DFT results

MgSrBaAs<sub>2</sub> in Cmc2<sub>1</sub>, (100) face, 9.0 Å slab; HISS+SOC; calculated band gap: 1.2 eV
VTa<sub>3</sub>Hf<sub>2</sub>C<sub>6</sub> in C2/m, neutral interstitial B atom (B<sub>i</sub>), supercell of 36 atoms; PBEsol; density of states within about 0.4 eV of the Fermi level: 0.293 states/eV per atom
Pd<sub>4</sub>MgSb in C2/m, neutral Sb on the Pd site (Sb<sub>Pd</sub>) (next to 2 Mg, 7 Pd and 3 Sb), 36-site supercell, all Δμ = 0 relative to the elemental phases; r2SCAN (remark: doubtful: it includes the strain energy of another functional's geometry); formation energy: 0.9 eV
MoSi2-type PdTi<sub>2</sub> in I4/mmm, Sr dopant on a Ti site (Sr<sub>Ti</sub>), 1 of 18 replaced; PBEsol; substitution energy: 3.1 eV
Ba3Ca in C2/m, neutral Ba vacancy (site 1 of 3), 32-atom cell; HSE06; density of states within about 0.4 eV of the Fermi level: 1.352 states/eV per atom
Al<sub>5</sub>GaLa<sub>2</sub> in Amm2, (010) face, 6.6 Å slab; PBEsol; density of states within about 0.2 eV of the Fermi level: 0.796 states/eV per atom
In5GaN6 in R3, P substituting for N (site 4 of 4), 1 in 12; M05; calculated widest gap near the Fermi level: 1.433 eV; calculated gap between filled and empty levels: 1.433 eV
Al<sub>3</sub>Cu<sub>2</sub>Pt<sub>3</sub> in P4mm, neutral interstitial H atom (H<sub>i</sub>), supercell of 32 atoms; optB88-vdW; density of states within about 0.4 eV of the Fermi level: 0.354 states/eV per atom